First-principles data

crystal & space group & system & theory & remark & result \\
\hline
Ga3 Ni1 Ru2 Zr3 & P6̄2m & - & PBEsol & - & atomic volume 16 Å^3/atom \\
Bi1 O3 Sr1 & R3 & - & HSE06 & - & calculated largest gap near EF 2.869 eV; calculated energy of the lowest unoccupied state relative to the highest occupied state 2.869 eV \\
Al4 Ni3 Pd1 & R3 & - & MACE-MPA-0 (machine-learned potential) & - & formation energy referenced to the P213 phases of PdAl and NiAl 27.81 meV atom⁻¹ \\
NiAs-type TiSe & - & rhenium at the titanium position (Re(Ti)), 1 in 18 & MS1 & - & density of states N(E) averaged over approximately EF ± 0.4 eV 0.660 states/eV per atom \\
InGaAl2P4 & I-4 & neutral P vacancy, 32-atom cell, from the pure elements & PET-OMat-S (machine-learned potential) & - & formation energy 3.0 eV \\
Ca5 Mg1 S6 & C2/m & - & HSE06 & - & calculated bandgap energy 3.5 eV \\
Cu1 In3 La3 Rh2 & P31m & - & r2SCAN+rVV10 & - & density of states N(E) averaged over approximately EF ± 0.4 eV 0.632 states/eV per atom \\
Au1 Rb1 S2 Se1 & C2/c & - & HSE06 & - & calculated minimum direct band gap 2.747 eV \\
As2 In3 P1 & P3m1 & neutral indium vacancy (V(In)) (site 6 of 6), 48-atom cell, from the pure elements & SCAN+rVV10 & doubtful: it includes the strain energy of another functional's geometry & formation energy 3.5 eV \\
Hg1 Te2 Zn1 & P1 & neutral tellurium vacancy (V(Te)) (site 6 of 6), 24-atom cell & PBEsol & - & calculated largest gap near EF 0.721 eV; calculated energy of the lowest unoccupied state relative to the highest occupied state 0.721 eV \\
Ta5Nb3N8 & Amm2 & - & HSE06 & - & calculated bandgap energy 0.0 eV \\
Al1 Pd2 Pt13 & Amm2 & close pair & HSE06 & doubtful: it includes the strain energy of another functional's geometry & binding energy Eb of the defect pair (negative for attraction) 0.302 eV \\